Computed values

Task: estimate the SevenNet-0 (machine-learned potential) result for Au4 In1 Pd7 (P-43m) (remark: doubtful: the cell and its end members may not have kept one structure).
Answer: ΔE_mix vs. Fm-3m AuIn2 and Fm-3m AuPd2 -49.98 meV/atom

Q: What does DFT (LDA) give for Au1 In1 Pd1 (F-43m) (remark: doubtful: it includes the strain energy of another functional's geometry)?
A: The ΔE_mix vs. Fm-3m AuIn2 and Fm-3m AuPd2 is -226.1 meV/atom.